We ran HSE03 on Hf4CrN4 (space group I4/m, no. 87) and found that its electronic DOS in a window of about ±0.4 eV centered on the Fermi energy is 0.293 states/eV per atom, its spin polarisation in the vicinity of the Fermi level is -12.67 % and its highest spin moment of any atom is 2.549 μB.